DFT results

initially bare Mo(100), after adsorbing 30.3 F per nm², removal of one surface atom as MoF6(g), 0.79 nm² cell by r²SCAN+rVV10 (remark: not checked against measurements; a rebuilt layer, which a real surface needn't reach; an upper bound; its electronic state is in doubt; r2SCAN+rVV10's magnetism here may be an artefact) => removal energy (at the easiest site found, with any ligands taken from the surface) 2.66 eV
wurtzite AlN containing 8.33 at.% scandium relative to total cations, (0001) layer under equibiaxial strain of +1%, one Al44Sc4N48 special quasi-random cell, domain-wall-free polarity inversion through the h-BN-like layered structure by r²SCAN (remark: the same calculation in r2SCAN+rVV10 missed its lab check; real films switch at far lower fields) => intrinsic coercive field from the path's steepest slope (forward) 31.0 MV/cm, intrinsic coercive field from the path's steepest slope (backward) 31.0 MV/cm
rutile-phase TiO2, (110) film strained 25% of the way to the lattice of RhO2, space group Cmmm, the ideal rutile cell's axes a ≤ b, single domain at 0 K and fixed strain by LDA (remark: the same calculation in r2SCAN+rVV10 missed its lab check; undoped rutile TiO2 comes out much too soft) => permittivity between fields of ±1 MV/cm (normal to the film) 196, polarization induced by 1 MV/cm (normal to the film) 17.25 μC/cm², energy density stored at 1 MV/cm (normal to the film) 7.36 J/cm³
O vacancy with 2 added F atoms near the amorphous Al2O3/bixbyite In2O3(001) interface, at a depth of 4.7 Å from interface 1 in bixbyite In2O3 by HSE06 (remark: one site in one model) => net spin moment (charge state 0) 0.00 μB
hexagonal LaRu3B2 (P6/mmm, no. 191), structure optimized with r2SCAN by r²SCAN + Boltzmann transport with a constant mean free path (remark: not checked against measurements) => transverse orbital magnetoresistance Δρ/ρ (averaged over three axes, with field times mean free path at 100 T nm) 1.6 %, transverse orbital magnetoresistance Δρ/ρ (averaged over three axes, with field times mean free path at 1000 T nm) 39 %, longitudinal orbital magnetoresistance Δρ/ρ (averaged over three axes, with field times mean free path at 100 T nm) 0.65 %, longitudinal orbital magnetoresistance Δρ/ρ (averaged over three axes, with field times mean free path at 1000 T nm) 12 %
reaction AlH3(N(CH3)3)* → AlH3* + N(CH3)3* on Al/Ni-terminated NiAl(110) precovered with 8.5 CO per nm², surface cell area 0.94 nm² by harmonic transition-state theory on optB88-vdW//rev-vdW-DF2 (remark: the same calculation in rev-vdW-DF2 missed its lab check on clean surfaces' barriers; only an estimate, as no saddle converged; may be too fast, as any rise to the separated fragments isn't counted) => log10 of the forward rate constant in s⁻¹ (200 °C) 1.4, log10 of the forward rate constant in s⁻¹ (300 °C) 3.7, log10 of the forward rate constant in s⁻¹ (400 °C) 5.3, log10 of the reaction probability per collision from the gas (300 °C, if the layer doesn't block it) -8.0
the reaction MoF5* + H* → MoF4* + HF* on Si-terminated tetragonal MoSi2(112) by rev-vdW-DF2 (remark: this method missed its lab check; only an estimate, as no saddle converged; further bonds break past the saddle) => activation barrier from the separately adsorbed reactants 1.60 eV
aqueous reaction [BF3-OH]⁻ + HF (B-O bond cleavage), 3 additional explicit water molecules, 1 M etchant, direct pathway without adduct formation by PBE0-D3(BJ)/SMD//B3LYP-D4 (remark: this method missed its lab check) => Gibbs energy of the reactant complex relative to the separated reactants (25 °C) 12.5 kJ/mol, Gibbs energy of the transition state relative to the separated reactants (B-F forms and B-O breaks, 25 °C) 117.2 kJ/mol, Gibbs energy of the product complex relative to the separated reactants (25 °C) -4.3 kJ/mol
CH3NCH on the Al-terminated (110) surface of Al3Ti by rev-vdW-DF2 (remark: this method missed its lab check) => formation energy (against CH4(g), NH3(g) and H2(g)) 2.05 eV
(Gd,Ti):HfO2, tetragonal P42/nmc, 12.5% Gd plus 6.25% Ti cation-site substitution with compensating vacancies on 3.12% of O sites, no applied stress, one SQS realization with cell contents Hf26Gd4Ti2O62 by LDA (remark: the same calculation in r2SCAN+rVV10 missed its lab check; the polar phase is strongly distorted; the tetragonal cell is distorted, and is tetragonal only on average; nearer to cubic than to tetragonal) => energy relative to the polar Pca21 phase -38.4 meV per formula unit
Cl on O's site in amorphous InGaZnO4 of low density (4.75 g/cm³), at an O site originally bonded to Ga at 1.80 Å, Zn at 1.91 Å, Zn at 2.10 Å, Fermi level at the conduction band minimum, against ½Cl2 and ½O2 by DD-PBE0 (remark: a learned potential made the glass; not checked against measurements; one site in one model) => formation energy (charge +1) 1.81 eV, formation energy (charge -1) 1.41 eV
hydroxylated β-Ga2O3(010), with 5.8 terminal OH and 5.8 bridging OH per nm², surface O atom (bonded to H and 2 Ga, and to Hf of the adsorbate; donating an H bond to O; 1.8 Å below the adsorbate-free surface's top heavy atom) beside the adsorbed product of the step O-H* + Hf(NMe2)4 → O-Hf(NMe2)3* + HNMe2, coverage 0.73 per nm² by HSE06 ΔSCF on r²SCAN+rVV10 geometries (remark: its lab check passed, but had no case like this; the product may have lower forms) => core-level O 1s binding energy (from the vacuum level of the adsorbate-free surface, calibrated to one measured line) 537.32 eV, core-level O 1s binding-energy shift (relative to the substrate's own line) 1.56 eV